DFT results

Compound  Symmetry  Case  Theory  Remark  Result
BaHg  Pm-3m  +2% biaxial strain in the (001) plane, other dimensions held  PET-OMat-S (machine-learned potential)  -  strain-induced change in total energy 5.176 meV atom⁻¹; mean in-plane stress σ_∥ (positive = tensile) 1.041 GPa
β-Si3N4  P63/m  -2.25% biaxial strain in the (10-10) plane  PET-OMAD-S (machine-learned potential)  -  strain-induced change in total energy 15.19 meV atom⁻¹; mean in-plane stress σ_∥ (positive = tensile) -10.59 GPa
Ge1 Si1 W1  Amm2  uniaxial [010] strain of -1%  SevenNet-l3i5 (machine-learned potential)  -  strain-induced change in total energy 1.400 meV atom⁻¹; tension-positive uniaxial stress -3.135 GPa
ordered Sn₀.₅Ge₀.₅O₂  Cmmm  +2% biaxial strain parallel to (001)  CHGNet 0.3.0 (machine-learned potential)  -  strain-induced change in total energy 6.921 meV atom⁻¹; mean in-plane stress σ_∥ (positive = tensile) 4.696 GPa
ordered Ba₀.₅Ca₀.₅TiO₃  P4/mmm  uniaxial [100] strain of +1.5%  MACE-MPA-0 (machine-learned potential)  -  strain-induced change in total energy 1.920 meV atom⁻¹; tension-positive uniaxial stress 3.239 GPa
tetragonal NbRu  -  uniaxial [110] strain of +2.4%  PBEsol  doubtful  strain-induced change in total energy 3.993 meV atom⁻¹
S4 Se4 W3 Zr1  P6̄m2  +1.2% biaxial strain parallel to (0001)  GFN1-xTB (tight binding)  doubtful: it relaxed to a cell whose proportions differ from the given one's by over 8%  strain-induced change in total energy 2.925 meV atom⁻¹; mean in-plane stress σ_∥ (positive = tensile) 2.200 GPa
RbBi2  Fd-3m  +2% biaxial strain in the (001) plane  PET-OMat-S (machine-learned potential)  -  strain-induced change in total energy 4.351 meV atom⁻¹; mean in-plane stress σ_∥ (positive = tensile) 0.879 GPa
Mg2Zn3O5  Imm2  +2% uniaxial strain along [100], other dimensions held  rigid-ion Morse (force field)  -  strain-induced change in total energy 2.994 meV atom⁻¹; tension-positive uniaxial stress 3.992 GPa
beta-GaSe  P63/mmc  -2.25% biaxial strain in the (0001) plane  PET-MAD-S 1.6+D3(BJ) (machine-learned potential)  -  strain-induced change in total energy 10.04 meV atom⁻¹; mean in-plane stress σ_∥ (positive = tensile) -3.075 GPa
BaSrZrTiO6  Pmm2  -2.4% uniaxial strain along [001], other dimensions held  PET-OMAD-S+D3(BJ) (machine-learned potential)  -  strain-induced change in total energy 7.280 meV atom⁻¹; tension-positive uniaxial stress -7.848 GPa
GaAlAsSb  R3m  -1.5% biaxial strain in the (0001) plane  PBE  doubtful: it includes the strain energy of another functional's geometry  strain-induced change in total energy 13.49 meV atom⁻¹
boron nitride  P6̄m2  +3% biaxial strain parallel to (0001)  r²SCAN+rVV10  -  strain-induced change in total energy 51.33 meV atom⁻¹; mean in-plane stress σ_∥ (positive = tensile) 29.66 GPa
ordered Hf₀.₈Zr₀.₂C  R3̄m  -1% biaxial strain parallel to (0001)  PET-OMat-S (machine-learned potential)  -  strain-induced change in total energy 3.846 meV atom⁻¹; mean in-plane stress σ_∥ (positive = tensile) -4.943 GPa
ordered In₀.₂₅Al₀.₇₅P  R3m  under biaxial strain of +1.5% in the (101̄0) plane, other dimensions fixed  GFN1-xTB (tight binding)  -  strain-induced change in total energy 5.076 meV atom⁻¹; mean in-plane stress σ_∥ (positive = tensile) 2.309 GPa
ordered Al₀.₅Ga₁.₅O₃  Cm  uniaxial [001] strain of -1%  PBE  -  strain-induced change in total energy 0.794 meV atom⁻¹; tension-positive uniaxial stress -2.310 GPa
anatase titanium dioxide  I4₁/amd  -1.5% biaxial strain parallel to (001)  PBE  -  strain-induced change in total energy 4.210 meV atom⁻¹; mean in-plane stress σ_∥ (positive = tensile) -3.813 GPa
YAl2  Fd-3m  +1.5% biaxial strain in the (001) plane  PET-OMAD-S (machine-learned potential)  -  strain-induced change in total energy 4.634 meV atom⁻¹; mean in-plane stress σ_∥ (positive = tensile) 2.474 GPa
SrB6  Pm-3m  -2.4% uniaxial strain along [110]  AM05  -  strain-induced change in total energy 4.121 meV atom⁻¹; tension-positive uniaxial stress -5.310 GPa
hcp Re  P63/mmc  +3% biaxial strain in the (11-20) plane, other dimensions held  EAM (force field)  -  strain-induced change in total energy 69.13 meV atom⁻¹; mean in-plane stress σ_∥ (positive = tensile) 23.77 GPa
Al1 Ga1 In5 N7  R3m  +2.4% biaxial strain parallel to (0001)  PBE  -  strain-induced change in total energy 13.52 meV atom⁻¹; mean in-plane stress σ_∥ (positive = tensile) 5.993 GPa
ordered Sn₀.₅Ge₀.₅Se  R3̄m  +1% biaxial strain parallel to (0001)  PBEsol  -  strain-induced change in total energy 1.220 meV atom⁻¹; mean in-plane stress σ_∥ (positive = tensile) 0.897 GPa
Ba2 La1 Nb1 O6  C2/m  -1.5% biaxial strain parallel to (010)  PET-OMat-S (machine-learned potential)  -  strain-induced change in total energy 5.145 meV atom⁻¹; mean in-plane stress σ_∥ (positive = tensile) -3.394 GPa
ordered Ge₀.₆₂₅Si₀.₃₇₅  Cm  under biaxial strain of +3% in the (001) plane, other dimensions fixed  optB88-vdW  -  strain-induced change in total energy 19.60 meV atom⁻¹; mean in-plane stress σ_∥ (positive = tensile) 4.267 GPa